{"compound": "CdAu5Pd6", "space_group": "P2/m, No. 10", "method": "rev-vdW-DF2", "remark": "doubtful: the average over energy may be far from the value at the Fermi level itself, and can even change the other way", "density of states within about 0.4 eV of the Fermi energy [states/eV per atom]": 0.720}